DFT (PBEsol) predicts that O replacing N in La₄MgN (P1̄, no. 2) (1 out of 6) has an average DOS within approximately ±0.4 eV of the Fermi level of 1.021 states/eV per atom.

r2SCAN+D3(BJ)-ATM+SOC gives La2Ag2O5 (C2/m) an average DOS within approximately ±0.4 eV of the Fermi level of 0.213 states/eV per atom.

r2SCAN meta-GGA predicts that a neutral C interstitial in La3Cu4P4 (Immm) (33-atom cell) has an average DOS within approximately ±0.4 eV of the Fermi level of 0.317 states/eV per atom.

r2SCAN meta-GGA gives CrFeGaV (F4̄3m, no. 216) (remark: doubtful) an average DOS within approximately ±0.4 eV of the Fermi level of 0.791 states/eV per atom, a degree of spin polarisation around EF of -8.86 % and a largest local spin magnetic moment μ_spin of 2.543 μB.